First-principles data

HSE06 (relaxed in HSE06) + transition-state theory with r2SCAN prefactors predicts that O-site vacancy in 2:1 Sn:Zn amorphous oxide (cation atomic ratio) (average over sites) (remark: a learned potential made the glass; not checked against measurements) has a log10(k/s⁻¹) for the lowest-barrier vacancy jump at 100 °C, q = +2 of 4.2, a log10(k/s⁻¹) for the lowest-barrier vacancy jump at 250 °C, q = +2 of 6.8 and a log10(k/s⁻¹) for the lowest-barrier vacancy jump at 400 °C, q = +2 of 8.3.
rev-vdW-DF2 gives the elementary step *HCHO → *CH2 + *O on Ru(0001) in the presence of 1.9 adsorbed MeCp per nm² (1.59 nm² of surface per periodic cell) (remark: this method missed its lab check on clean surfaces' barriers; any barrier to entering the layer is left out) an E_TS − E(gas-phase reactant) of -0.60 eV.
DD-RSH-CAM predicts that vanadium (V, which isn't a vacancy) on Sc's site in cubic Sc2O3 (Ia-3) (on the 24d site with 6 O neighbours at a mean 2.12 Å) (remark: less sure for a partly filled d or f shell; the host's gap may be too wide; this method missed its lab check) has a (+2/+1) level relative to the valence band maximum of 1.78 eV, a (+2/+1) level's depth below the conduction band minimum of 5.50 eV, a (+1/0) level relative to the valence band maximum of 2.84 eV, a donor ionization energy (+1/0) of 4.44 eV, an acceptor ionization energy (0/−1) of 5.31 eV and a (0/−1) level's depth below the conduction band minimum of 1.97 eV.
DD-PBE0 on HSE06 geometries predicts that a zinc monovacancy complexed with tungsten replacing indium in Ga1 In1 O4 Zn1 (P2/m) (Ga and Zn ordered in rows, charge 0, spin 1/2, on the In site with 6 O at a mean 2.19 Å, about C1 symmetry, nucleus: In with 6 O at 2.16 to 2.21 Å, 3.48 Å from the atom with the most spin) (remark: sensitive to the k-mesh; rough, as it's sensitive to the k-mesh; the isotropic part lacks core polarization) has a Fermi contact hyperfine parameter a of ¹¹⁵In of 113 MHz and a ¹¹⁵In anisotropic HF coupling A_aniso (A∥ = A_iso + 2A_aniso) of 1.88 MHz.
HSE06 hybrid DFT gives scandium replacing hafnium complexed with nitrogen replacing oxygen in monoclinic HfO2 (P2_1/c) (energetically preferred configuration in each charge state) (remark: the spin is unsure; not checked against measurements) a relaxation volume in charge state +2 with the Fermi level at the valence band maximum of 1.8 Å³, a relaxation volume (charge state +2, electron reservoir at the CBM) of 1.9 Å³, a biaxial strain coefficient of the formation energy ((001) plane, tensile strain positive) in charge state +2, Fermi energy at the valence-band maximum of -22 meV/% and a dE^f/dε under [100] uniaxial tension, charge state +2, E_F = E_V of -19 meV/%.
rev-vdW-DF2 predicts that an ordered monolayer of the phosphonic acid C18H39O3P (R-PO(OH)2 → RPO3H* + ½ H2, R = octadecyl) on clean Ti(0001) (molecules packed at 3.37 per nm², 1 to a cell) (remark: this kind of calculation missed its lab check; r2SCAN+rVV10's magnetism here may be an artefact; such tilts were far too large; a packing with broken molecules is lower, so the layer may not last; without spin, though the layer may be magnetic) has a tilt angle of the tails relative to the surface normal of 54 °.
rev-vdW-DF2//r2SCAN+rVV10 predicts that the reaction Sr* + 2 F* + 2 pyridine(g) → Sr vacancy + SrF2(py)2(g) (py = pyridine) at a top Sr atom (originally bonded to 7 F) on (111) SrF2 (simulation cell with a 1.29 nm² cross-section parallel to the surface) (remark: not checked against measurements) has an energy change of the overall reaction per etched atom of 4.49 eV.
r2SCAN+rVV10 gives the etch step (*Ge)2(*GeH)Ge(SH) + HF(g) + HF(g) → (*Ge)(*GeH)GeF(SH) + *GeH + HF(g) (HF breaking the Ge-Ge back bond, with a second HF as the proton's relay) on Ge(100)-(2×1) with mixed SH/H termination, one SH and one H on every dimer, all SH on a common side of the row (one Ge atom whose starting neighbours are S at 2.26, Ge at 2.45, Ge at 2.46 and Ge at 2.50 Å, A = 1.28 nm²) (remark: not checked against measurements; a better way to the gas may need less) a reaction energy of the product desorption step of 0.52 eV.
HISS gives N substituting for O near the SiO2/GaN interfaces on both polar faces (interface 2 between GaN (N face, (000-1)) and amorphous SiO2, 1.2 Å into the SiO2, 2 Si nearest neighbours) (remark: one site in one model; a metastable level in HSE06; the same calculation in HSE06 missed its lab check) a (0/-1) charge transition level above the VBM of GaN of 2.11 eV.
binary-encounter-Bethe (BEB) theory on G0W0 levels//ωB97X-D3(BJ) predicts that gaseous CF3NF2 (name: pentafluoromethylamine) (remark: not checked against measurements) has an electron-impact TICS at 200 eV of 8.11 Å², an electron-impact TICS at 500 eV of 5.47 Å² and an electron-impact TICS at 1000 eV of 3.51 Å².
r2SCAN on HSE06 geometries predicts that Y on Al's site next to Zr on Al's site in wurtzite AlN (P63mc) (charge 0, spin 1/2, about Cs symmetry, nucleus: Zr with 5 N at 2.05 to 2.72 Å, part of the defect and with the most spin) has a spin-up minus spin-down electron count in the atom's Voronoi cell of 0.515 electrons.
RPBE//rev-vdW-DF2 gives the dissociation of Al(CH3CH(CH2)CH3)2(Me-amd)* into Al(CH3CH(CH2)CH3)2* and Me-amd* on Al/Ru-terminated RuAl(110) (Me-amd: N,N'-dimethylacetamidinate) (remark: the reactant is unbound in this method, so this means little) an energy barrier for the surface reaction from the adsorbed initial state of 0.20 eV.